First-principles data

Task: estimate the HSE06-D3//r²SCAN+rVV10 result for CF3 on a clean silicon (100) surface, p(2×2) reconstruction with asymmetric (buckled) dimers (intact molecule, surface coverage 0.85 nm^-2) (remark: the same calculation in r2SCAN+rVV10 missed its lab check; at best metastable, as a reacted form is lower in r2SCAN+rVV10).
Answer: adsorption energy (negative if bound) -2.86 eV

Q: What does RPBE//rev-vdW-DF2 give for CHCHCCHCHC(a) → CCHCHC(a) + C2H2(a) on the cobalt (0001) surface (remark: not checked against measurements)?
A: The reaction energy (each species adsorbed separately) is -0.24 eV.

Q: What does harmonic transition-state theory on RPBE//rev-vdW-DF2 give for detachment of the CCH2CH2CHCHCH2CH2CH ring from Ru(cyclo[CCH2CH2CHCHCH2CH2CH])* on Ru(0001), with both the ring and Ru remaining adsorbed (remark: only an estimate, as no saddle converged)?
A: The log10 of the forward rate constant in s⁻¹ (200 °C) is -1.2, the log10 of the forward rate constant in s⁻¹ (300 °C) is 1.3, the log10 of the forward rate constant in s⁻¹ (400 °C) is 3.1 and the log10 of the backward rate constant in s⁻¹ (300 °C, per site at unit coverages) is 4.5.

Task: estimate the HSE06-D3(BJ)//r²SCAN+rVV10 result for the etch step (*O)3SiBr + HF(g) + H2O(g) → (*O)2SiBrF + *OH + H2O(g) (HF breaking the Si-O back bond, with H2O as the proton's relay) on α-cristobalite SiO2(101) with 4.9 single silanols per nm² (1.63 nm² cell) (remark: not checked against measurements).
Answer: co-adsorption energy of both molecules before reaction (negative if bound) -1.31 eV, reaction energy (from the separated reactants to the separated products) 0.70 eV, reaction energy (from the separated reactants to the separated products, at the best site found) -0.30 eV and reaction energy (from the separated reactants to the adsorbed products, before desorption) 0.01 eV